First-principles data

Compound	Space group	System	Method	Remark	Substitution energy E_sub [eV]
triclinic Cd5HgS4Te2	P1	As_S (site 3 of 4), 1 in 16	PBEsol	-	1.86
cuprite cuprous oxide	-	Pt_Cu, 1 in 16	r²SCAN+rVV10	doubtful: it includes the strain energy of another functional's geometry	0.90
SrN6	Fddd	S substituting for N (3-fold site), 1 in 36	r2SCAN	-	1.14
rhombohedral Ir3InB	R-3m	Tl_In, 1 in 7	r2SCAN	-	1.53
triclinic Cd2ZnTe3	P1	Cu_Zn (site 2 of 2), 1 in 4	HSE06	doubtful: it includes the strain energy of another functional's geometry	1.52
cubic PuPt5	F-43m	Au_Pt (6-fold site), 1 in 20	r2SCAN	not the ground state	-0.58
orthorhombic Pt2CuAl	Pmmm	Ag_Cu, 1 in 8	PBEsol	-	0.70
trigonal Hf2ZrSeTe5	P3m1	Bi_Hf (next to 6 Te), 1 in 8	r²SCAN+rVV10	doubtful: it includes the strain energy of another functional's geometry	3.18
trigonal Bi2Sb4S2Te7	P3m1	Se_Te (site 5 of 7), 1 in 21	rVV10	doubtful: the cells may differ in a second way, such as a distortion that only some of them made, so their differences needn't come from the stated change	-0.28
tetragonal MgPt2Ga	I4/mmm	Zn_Mg, 1 in 8	r²SCAN+D3(BJ)	-	0.78
B-type scandium oxide	-	Cu_Sc (site 2 of 3), 1 in 12	PBEsol	-	8.34
tetragonal HfCoSi	P4/nmm	Cu_Co, 1 in 8	LDA	doubtful: it includes the strain energy of another functional's geometry	1.04
rutile iridium oxide	-	Ru_Ir, 1 in 8	HSE06	-	-0.77
TaSSe	-	As_S in a sheet, 1 in 12	PBEsol	doubtful	2.14
rhombohedral K3B6O10Br	R3m	Na_K, 1 in 6	PET-OMat-S (machine-learned potential)	-	0.42
tetragonal Ti4O5	I4/m	Sn_Ti, 1 in 16	r2SCAN	-	6.18
cubic Cu3AsS4	P-43m	Nb_Cu, 1 in 12	mBEEF	doubtful: it includes the strain energy of another functional's geometry	-1.35
Sc3ZnN2	P63/mmc	Mg substituting for Zn, 1 in 8	SevenNet-l3i5 (machine-learned potential)	-	0.56
kesterite CZTSe	I-4	Re_Cu (site 1 of 2), 1 in 10	r²SCAN+rVV10+SOC	doubtful: it includes the strain energy of another functional's geometry	3.58
trigonal WSnS4	P-3m1	P_S (site 3 of 4), 1 in 24	PET-OMat-S+D3(BJ) (machine-learned potential)	-	1.45
Nb3Rh	Pm-3n	Pd substituting for Nb, 1 in 24	r²SCAN+rVV10	-	0.22
hexagonal MgLa3Bi5	P63/mcm	Cd_Bi (8-fold site), 1 in 20	PBEsol	-	0.45
Sn3Ti5	P6_3/mcm	potassium dopant on a titanium site (15-fold site), 1 in every 20 substituted	PBEsol	-	2.94
LaVOSe2	C2/m	Mn substituting for V (12-fold site), 1 in 6	r2SCAN	-	0.78